1. MoP (molybdenum phosphide) [P-6m2, #187]: r2SCAN bulk DOS at the Fermi level 0.369 states/(eV atom)
2. NbAs (niobium arsenide) [I4_1md, #109]: PBEsol + non-self-consistent spin-orbit coupling on rescaled r²SCAN geometries bulk DOS at the Fermi level 0.0482 states/(eV atom)
3. RuAl (ruthenium aluminide) [Pm-3m, #221]: r2SCAN bulk DOS at the Fermi level 0.773 states/(eV atom)
4. Pd2Si (palladium silicide) [P-62m, #189]: RPBE on rescaled r²SCAN geometries bulk DOS at the Fermi level 0.212 states/(eV atom)
5. NiSi2 (nickel disilicide) [Fm-3m, #225]: PBEsol on rescaled r²SCAN geometries bulk DOS at the Fermi level 0.290 states/(eV atom)
6. Ir (iridium) [Fm-3m, #225]: r2SCAN bulk DOS at the Fermi level 0.876 states/(eV atom)
7. Rh [Fm-3m]: PBEsol on rescaled r²SCAN geometries bulk DOS at the Fermi level 1.24 states/(eV atom)